Q: What does r2SCAN with HSE06 band edges give for Ba vacancy in Ba3Zr2O7 (I4/mmm) (site 4e at 0 0 0.19)?
A: The number of unpaired electrons per defect of charge +3 is 1, the number of unpaired electrons per defect of charge +2 is 0.00, the number of unpaired electrons per defect of charge -1 is 1 and the number of unpaired electrons per defect of charge -2 is 0.00.